TiAsSe4 (C2/m, monoclinic); r²SCAN+rVV10; ρ × λ (worst axis): 76.9 ×10⁻¹⁶ Ω m²